{"compound": "CH2F2 on OH/H-terminated Si(100)-(2×1), one of each per dimer, with the OH groups all on one side of the dimer row", "system": "undissociated, 0.85 molecules/nm²", "method": "r²SCAN+rVV10", "Bader charge on the adsorbate (net, positive for electron loss) [e]": -0.03, "adsorption-induced vacuum level shift [eV]": -0.13}
{"compound": "CH2CNCH surface species on a RuAl(100) slab with aluminum termination", "method": "rev-vdW-DF2", "Bader charge on the adsorbate (net) [e]": -1.74, "change in work function due to adsorption of one adsorbate per 1.07 nm² [eV]": 0.45, "highest-frequency harmonic mode of the adsorbate [1/cm]": 2993}
{"compound": "O2(ads) on bare β-phase Ga2O3(010)", "system": "undissociated, 0.73 molecules/nm²", "method": "r²SCAN+rVV10", "remark": "the program warned about an electronic state; the gap nearly closes, so it's sensitive to the cell and method; the surface is metastable, as it has a lower form", "Bader charge on the adsorbate (net, positive for electron loss) [e]": -0.67, "adsorption-induced vacuum level shift [eV]": 0.34, "absolute net spin population of the adsorbate from Hirshfeld analysis [Bohr magnetons]": 0.96}
{"compound": "Ru(cyclo[CH2CHCHCHCHCH])(PhEt) adsorbed on Ru(10-15)", "system": "PhEt: ethylbenzene", "method": "rev-vdW-DF2", "remark": "some starts fell apart, so it may be short-lived", "Bader charge on the adsorbate (net) [e]": -0.86, "change in work function due to adsorption of one adsorbate per 1.69 nm² [eV]": -0.91, "highest-frequency harmonic mode of the adsorbate [1/cm]": 3054}
{"compound": "EtI adsorbed on α-cristobalite SiO2(101) with 4.9 single silanols per nm²", "system": "undissociated, 0.61 molecules/nm²", "method": "r²SCAN+rVV10", "Bader charge on the adsorbate (net, positive for electron loss) [e]": 0.05, "adsorption-induced vacuum level shift [eV]": -0.05}
{"compound": "Cu(acac) adsorbed on Al-terminated θ-CuAl2(001) precovered with 10.9 O per nm²", "system": "1.83 nm² cell, acac: acetylacetonate", "method": "rev-vdW-DF2", "remark": "the surface itself rearranges; a bond is so stretched that an adsorbate may be little more than its pieces; the layer rearranges into a higher form than its reference, and a lower one may exist; an adsorbed state may be short-lived; the layer has a lower arrangement that the search missed", "Bader charge on the adsorbate (net) [e]": -3.37, "work-function difference between the surface with and without the adsorbate [eV]": -0.19, "highest-frequency harmonic mode of the adsorbate [1/cm]": 3040}
{"compound": "SiMe3(OMe) adsorbed on Mo(110), with half a layer of O in threefold hollows (2×1)", "system": "coverage 0.89 per nm², intact", "method": "r²SCAN+rVV10", "remark": "at best metastable, as a reacted form is lower in r2SCAN+rVV10", "Bader charge on the adsorbate (net, positive for electron loss) [e]": 0.03, "ΔΦ_ads [eV]": -1.16}
{"compound": "adsorbed SiH3Cl on hydroxylated anatase-TiO2(001), 4.7 terminal OH/nm²", "system": "undissociated, 0.78 molecules/nm²", "method": "r²SCAN+rVV10", "remark": "partly dissociated, with a bond stretched by over 18%; the real surface's reconstruction is left out", "Bader charge on the adsorbate (net, positive for electron loss) [e]": 0.21, "adsorption-induced vacuum level shift [eV]": -0.08}
{"compound": "Rh(cyclo[CCH2CH2CHCHCH2CH2CH])Cp adsorbed on Rh(211)", "method": "rev-vdW-DF2", "remark": "some starts fell apart, so it may be short-lived", "Bader charge on the adsorbate (net) [e]": -0.24, "change in work function due to adsorption of one adsorbate per 1.78 nm² [eV]": -0.97, "highest-frequency harmonic mode of the adsorbate [1/cm]": 3109}
{"compound": "W((CH3)3CN)2(N(CH3)2) adsorbed on Si-terminated tetragonal WSi2(112)", "method": "rev-vdW-DF2", "Bader charge on the adsorbate (net) [e]": -0.83, "change in work function due to adsorption of one adsorbate per 1.66 nm² [eV]": -1.12, "highest-frequency harmonic mode of the adsorbate [1/cm]": 3063}
{"compound": "pyrrolidine adsorbed on bare Cu(111)", "system": "undissociated, 1.14 molecules/nm²", "method": "r²SCAN+rVV10", "Bader charge on the adsorbate (net, positive for electron loss) [e]": 0.05, "ΔΦ_ads [eV]": -1.30}
{"compound": "AlEt3 adsorbed on bare W(110)", "system": "undissociated, 0.88 molecules/nm²", "method": "r²SCAN+rVV10", "remark": "at best metastable, as a reacted form is lower in r2SCAN+rVV10", "Bader charge on the adsorbate (net, positive for electron loss) [e]": 0.04, "ΔΦ_ads [eV]": -1.10}
{"compound": "SiH2N(C(CH3)(NCH3))(CH3) adsorbate on Si-terminated CoSi2(111)", "method": "rev-vdW-DF2", "Bader charge on the adsorbate (net) [e]": -0.14, "change in work function due to adsorption of one adsorbate per 1.12 nm² [eV]": -1.35, "highest-frequency harmonic mode of the adsorbate [1/cm]": 3067}
{"compound": "Ru(Me-amd)(CO) adsorbed on Ru/Si-terminated CsCl-type RuSi(110)", "system": "Me-amd: N,N'-dimethylacetamidinate", "method": "rev-vdW-DF2", "Bader charge on the adsorbate (net) [e]": -0.97, "change in work function due to adsorption of one adsorbate per 0.97 nm² [eV]": -1.02, "highest-frequency harmonic mode of the adsorbate [1/cm]": 3073}
{"compound": "Ru(acac)3 adsorbed on bare Co(0001)", "system": "coverage 0.68 per nm², intact", "method": "r²SCAN+rVV10", "Bader charge on the adsorbate (net, positive for electron loss) [e]": -1.44, "ΔΦ_ads [eV]": -1.69, "absolute net spin population of the adsorbate from Hirshfeld analysis [Bohr magnetons]": 0.07}
{"compound": "CH3 adsorbate on a clean TiN(100) substrate", "system": "undissociated, 0.86 molecules/nm²", "method": "r²SCAN+rVV10", "Bader charge on the adsorbate (net, positive for electron loss) [e]": -0.55, "ΔΦ_ads [eV]": 0.46, "absolute net spin population of the adsorbate from Hirshfeld analysis [Bohr magnetons]": 0.00}
{"compound": "TiF2 adsorbed on Si-terminated C49-TiSi2(021) (axes a < c < b)", "method": "rev-vdW-DF2", "remark": "the surface itself rearranges", "Bader charge on the adsorbate (net) [e]": 0.25, "change in work function due to adsorption of one adsorbate per 1.36 nm² [eV]": 0.20, "highest-frequency harmonic mode of the adsorbate [1/cm]": 692}
{"compound": "Ti(cyclo[CCHCHCHCHCH])(C6H6) adsorbed on Al-terminated γ-TiAl(110)", "method": "rev-vdW-DF2", "Bader charge on the adsorbate (net) [e]": -0.34, "change in work function due to adsorption of one adsorbate per 1.83 nm² [eV]": -0.57, "highest-frequency harmonic mode of the adsorbate [1/cm]": 3123}
{"compound": "WF6 adsorbed on bare Ir(111)", "system": "coverage 0.98 per nm², intact", "method": "r²SCAN+rVV10", "Bader charge on the adsorbate (net, positive for electron loss) [e]": -0.17, "ΔΦ_ads [eV]": 0.01}
{"compound": "OH adsorbed on amorphous Si2N2O with 1.7 NH2, 3.4 OH and 3.4 NH per nm²", "system": "undissociated, 0.85 molecules/nm²", "method": "r²SCAN+rVV10", "remark": "one small patch, and a learned potential made the glass; the surface is metastable, as it has a lower form; a bond of the surface opens", "Bader charge on the adsorbate (net, positive for electron loss) [e]": -0.85, "adsorption-induced vacuum level shift [eV]": 0.16, "absolute net spin population of the adsorbate from Hirshfeld analysis [Bohr magnetons]": 0.00}
{"compound": "adsorbed Sc(C2H4)I2 on Al/Sc-terminated Al3Sc(111)", "method": "rev-vdW-DF2", "Bader charge on the adsorbate (net) [e]": -1.08, "change in work function due to adsorption of one adsorbate per 1.16 nm² [eV]": -0.06, "highest-frequency harmonic mode of the adsorbate [1/cm]": 2931}
{"compound": "atomic N adsorbed on aminated monoclinic HfO2(001), with 3.8 bridging NH2 and 3.8 bridging OH per nm²", "system": "0.95 adsorbates per nm²", "method": "r²SCAN+rVV10", "remark": "the surface is metastable, as it has a lower form; at best metastable, as a reacted form is lower in r2SCAN+rVV10; a bond of the surface opens", "Bader charge on the adsorbate (net, positive for electron loss) [e]": -0.59, "adsorption-induced vacuum level shift [eV]": 0.10, "absolute net spin population of the adsorbate from Hirshfeld analysis [Bohr magnetons]": 0.53}
{"compound": "atomic O adsorbed on amorphous Si3N4 with 4.3 NH2 and 4.3 NH per nm²", "system": "coverage 0.86 per nm²", "method": "r²SCAN+rVV10", "remark": "one small patch, and a learned potential made the glass; the surface is metastable, as it has a lower form; a bond of the surface opens", "Bader charge on the adsorbate (net, positive for electron loss) [e]": -1.06, "adsorption-induced vacuum level shift [eV]": 0.32, "absolute net spin population of the adsorbate from Hirshfeld analysis [Bohr magnetons]": 0.00}
{"compound": "adsorbed CH3CH2CHC on Al/Ir-terminated IrAl(110)", "method": "rev-vdW-DF2", "Bader charge on the adsorbate (net) [e]": -0.67, "change in work function due to adsorption of one adsorbate per 1.02 nm² [eV]": -0.53, "highest-frequency harmonic mode of the adsorbate [1/cm]": 3012}
{"compound": "Sn(NMe2)4 adsorbed on fluorinated monoclinic ZrO2(-111), with 18.0 F per nm²", "system": "undissociated, 0.75 molecules/nm²", "method": "r²SCAN+rVV10", "remark": "the surface is metastable, as it has a lower form; a bond of the surface opens", "Bader charge on the adsorbate (net, positive for electron loss) [e]": 0.33, "adsorption-induced vacuum level shift [eV]": -2.47}
{"compound": "PMe3 adsorbed on hydroxylated α-Al2O3(0001), with 15.3 bridging OH per nm²", "system": "undissociated, 0.73 molecules/nm²", "method": "r²SCAN+rVV10", "Bader charge on the adsorbate (net, positive for electron loss) [e]": 0.05, "adsorption-induced vacuum level shift [eV]": 0.04}